Task: estimate the PBEsol result for C at the Σ11 (113)[1-10] symmetric tilt grain boundary of fcc Au (0.71 nm² per solute atom) (remark: the same calculation in r2SCAN missed its lab check).
Answer: energy change on moving the solute from an interstitial site in bulk Au to the most stable segregation site -0.72 eV